Computed values

- CoNiO₅Sr₂ (space group P4/mmm): SevenNet-0 (machine-learned potential) elastic constant C44 32.88 GPa, Poisson's ratio (Hill average) 0.323, longitudinal speed of sound in a polycrystal 5.314 km/s, transverse speed of sound in a polycrystal 2.718 km/s, elastic Debye temperature 387.8 K
- AuCsO (space group I4/mmm): DFT-PBEsol elastic constant C44 5.46 GPa, Poisson's ratio (Hill average) 0.333, longitudinal speed of sound in a polycrystal 2.316 km/s, transverse speed of sound in a polycrystal 1.160 km/s, elastic Debye temperature 130.6 K
- GeHfN₈Si₄ (space group R3m): PET-OMAD-S (machine-learned potential) elastic constant C44 169.8 GPa, highest zone-centre vibration of the computed cell 913.4 cm⁻¹, energy of mixing from GeSi2N4 and HfSi2N4 in the R3m structure 33.59 meV/atom, Poisson's ratio (Hill average) 0.218, longitudinal speed of sound in a polycrystal 9.079 km/s, transverse speed of sound in a polycrystal 5.454 km/s
- InGaSb2 (space group P3m1): DFT-PBEsol (remark: doubtful) elastic constant C44 19.37 GPa, Poisson's ratio (Hill average) 0.278, Vickers hardness (empirical estimate) 3.622 GPa, longitudinal speed of sound in a polycrystal 3.720 km/s, transverse speed of sound in a polycrystal 2.064 km/s, elastic Debye temperature 216.6 K
- half-Heusler GeHfPt: DFT-PBEsol elastic constant C44 83.22 GPa, Poisson's ratio (Hill average) 0.323, longitudinal speed of sound in a polycrystal 4.402 km/s, transverse speed of sound in a polycrystal 2.251 km/s, elastic Debye temperature 281.5 K
- CdZn4S5 (space group R3m): Stillinger-Weber (force field) elastic constant C44 25.04 GPa
- ordered Si₀.₅Sn₀.₂₅Ge₀.₂₅ (space group P31m): GFN1-xTB (tight binding) elastic constant C44 24.91 GPa, Poisson's ratio (Hill average) 0.318, Vickers hardness (empirical estimate) 4.828 GPa, longitudinal speed of sound in a polycrystal 5.377 km/s, transverse speed of sound in a polycrystal 2.778 km/s, elastic Debye temperature 317.5 K
- AlGaNP (space group P3m1): PET-OMat-S (machine-learned potential) elastic constant C44 41.74 GPa, Poisson's ratio (Hill average) 0.275, Vickers hardness (empirical estimate) 7.859 GPa, longitudinal speed of sound in a polycrystal 6.741 km/s, transverse speed of sound in a polycrystal 3.754 km/s, elastic Debye temperature 494.6 K